Compound, Symmetry, System, Functional, Remark, Result
In₃Ga₃N₃PAs₂, No. 1, at a pressure of 3 GPa, DFT (r2SCAN), -, atomic volume 18 Å^3/atom
Cu₄HF₃, No. 221, -, evGW0@PBEsol, -, calculated min. direct gap 0.524 eV
Tl₂Ti₂O₇, No. 12, keeping the In₂Ti₂O₇ lattice, DD-r²SCANH, -, calculated bandgap energy 4.0 eV
Pt4NiAl2Ge3, Amm2, -, hybrid DFT (HSE06), doubtful: it includes the strain energy of another functional's geometry, E_f -0.5 eV/atom